Computed values

Calculations on Tm in contact with AlGaN2 (0001) with r2SCAN with HSE06 band edges (remark: this method failed its lab check; 4f levels left out) yield an n-type barrier height of 1.53 eV and a p-type barrier height of 2.65 eV.
Calculations on a trigonal PtSe2 (0001)/layered LiNbO2 (0001) stack with r2SCAN+rVV10 yield a shortest distance across the interface of 2.56 Å and an interface dipole of 3.35 eV.
Calculations on TlSi deposited on a-ZrO2 with r²SCAN (remark: a learned potential made the glass; this method failed a lab check: effective work function on HfO₂) yield a gate electrode EWF of 3.945 eV.
With r2SCAN with HSE06 band edges, we obtain for Al3Zn deposited on a-ZrO2 (remark: a learned potential made the glass; doubtful) a p-type barrier height of 4.222 eV.